Calculated properties

Q: What does r2SCAN give for Ti5Co6Zn in Immm?
A: The heat of formation is -0.38 eV atom⁻¹.

Q: What does r2SCAN give for Ba2Au4Sn3Ge in P-4m2?
A: The heat of formation is -0.60 eV atom⁻¹.

Task: estimate the r2SCAN result for Ca2CoPt4Ge3 in P-4m2.
Answer: heat of formation -0.74 eV atom⁻¹

Task: estimate the r2SCAN result for YCuZnIn in F-43m.
Answer: heat of formation -0.37 eV atom⁻¹

Q: What does r2SCAN+rVV10 give for C6H18Si2Te in C2/c?
A: The heat of formation is -0.23 eV atom⁻¹.

Task: estimate the r2SCAN result for Y4Co3Al16 in P4/mmm.
Answer: heat of formation -0.48 eV atom⁻¹

Task: estimate the r2SCAN result for Ru2MnGa in P4/mmm.
Answer: heat of formation -0.28 eV atom⁻¹

Task: estimate the r2SCAN result for WMoCo2P4 in P-6m2.
Answer: heat of formation -0.56 eV atom⁻¹

Task: estimate the r2SCAN result for LaY5In6 in Immm.
Answer: heat of formation -0.61 eV atom⁻¹

Task: estimate the r2SCAN result for ScPtAl5 in P4/mmm.
Answer: heat of formation -0.67 eV atom⁻¹

Q: What does r2SCAN give for AcMnPtO6 in P312?
A: The heat of formation is -1.96 eV atom⁻¹.

Task: estimate the r2SCAN result for BaMgAlSn2 in I-4m2.
Answer: heat of formation -0.45 eV atom⁻¹

Task: estimate the r2SCAN result for Mg6NbGa12 in R-3.
Answer: heat of formation -0.06 eV atom⁻¹

Task: estimate the r2SCAN+rVV10 result for CaMg5(CO3)(PO4)3(OH) in P-1.
Answer: heat of formation -2.75 eV atom⁻¹

Task: estimate the r2SCAN result for AcBiV2O8 in I-4m2.
Answer: heat of formation -2.68 eV atom⁻¹

Task: estimate the r2SCAN result for Rh2GaAl in Fm-3m.
Answer: heat of formation -0.94 eV atom⁻¹

Task: estimate the r2SCAN+rVV10 result for Ba2PdAsH in P21/m.
Answer: heat of formation -0.96 eV atom⁻¹

Q: What does r2SCAN give for Mg3NiCu2 in Cmmm?
A: The heat of formation is -0.06 eV atom⁻¹.

Task: estimate the r2SCAN result for Ca4IrAu in C2/c.
Answer: heat of formation -0.53 eV atom⁻¹

Q: What does r2SCAN give for MgRuZn6 in C2/m?
A: The heat of formation is -0.10 eV atom⁻¹.

Q: What does r2SCAN give for Ti2NiSb in P21/m?
A: The heat of formation is -0.44 eV atom⁻¹.

Q: What does r2SCAN give for Sr4OF6 in P42/nmc?
A: The heat of formation is -3.98 eV atom⁻¹.

Task: estimate the r2SCAN result for Gd2Be2GeSi in P-6m2.
Answer: heat of formation -0.69 eV atom⁻¹

Q: What does r2SCAN give for KBaAmWO6 in F-43m?
A: The heat of formation is -2.79 eV atom⁻¹.